transition-state theory on optB88-vdW//r2SCAN+rVV10 gives the reaction OH* + EtOH → OEt* + H2O (EtOH = ethanol) on hydroxylated monoclinic ZrO2 (-111) surface with a bridging OH density of 4.5 nm⁻² (1.33 nm² cell, gas at 10 Pa) (remark: r2SCAN+rVV10 missed its lab check on sticking probabilities; an upper limit; includes a rearrangement of the surface; no saddle was found) a log10 of the net rate per site in s⁻¹, ignoring competing reactions (150 °C) of 4.6, a log10 of the net rate per site in s⁻¹, ignoring competing reactions (250 °C) of 4.5, a log10 of the net rate per site in s⁻¹, ignoring competing reactions (350 °C) of 4.5 and a log10 of the net rate per site in s⁻¹, ignoring competing reactions (450 °C) of 4.4.